Simulation summary

According to DD-r2SCAN, Ba on Zr's site in monoclinic ZrO2 in P21/c (net spin 0 μB at charge 0 and 1 μB at charge -1) (remark: one charge is never the lowest (negative U); the carrier changes its orbital on the way; the host also self-traps holes; from an extrapolated curve; such barriers missed their lab check, and real ones can be far lower) has a hole capture barrier E<sub>b</sub> (classical, CCD, initial charge state q = -1) of 0.07 eV and a Marcus barrier for hole capture in charge state -1 of 0.13 eV.

According to PBEsol with a finer k-mesh on r2SCAN+rVV10 geometries, the TiN/ZnO/TiN stack in short circuit ((0001)-oriented wurtzite film, Ti-terminated (111) electrodes) (8 cation planes thick, rock-salt TiN strained to fit the film, single domain) (remark: the same calculation in HSE06 missed its lab check; an interface reacted; sensitive to the k-mesh; carriers spilled into the film in r2SCAN+rVV10, so barriers and fields reflect a pinned band edge, not the interface) has an E<sub>C</sub> − E<sub>F</sub> at the interface that the polarisation points away from of -1.32 eV, an electron barrier Φ<sub>e</sub> at the interface with positive bound polarization charge of -0.76 eV, a hole Schottky barrier height with polarization pointing away from the interface of 2.03 eV and a hole barrier height for polarization directed toward the interface of 1.46 eV.

According to RPBE, Co1 Fe1 in No. 221 (in tension along [110], other stresses relaxed) (remark: past the first instability in PBEsol) has a true stress at 15% tensile strain of 27.3 GPa, a true stress at 17.5% tensile strain of 29.3 GPa, a true stress at 20% tensile strain of 30.6 GPa, a true stress at 22.5% tensile strain of 31.7 GPa, a true stress at 25% tensile strain of 32.3 GPa and a true stress at 27.5% tensile strain of 32.4 GPa.

At the rev-vdW-DF2 level, the decomposition Mo(CO)6* → Mo(CO)5* + CO* on MoSi2(110) (tetragonal, Mo/Si-terminated) (remark: this method missed its lab check; DFT didn't follow the whole path; the saddle is mainly another motion than the bond's breaking) shows a transition-state energy relative to the adsorbed reactant of 0.30 eV and an energy of the activated complex relative to the reactant in the gas phase of -0.85 eV.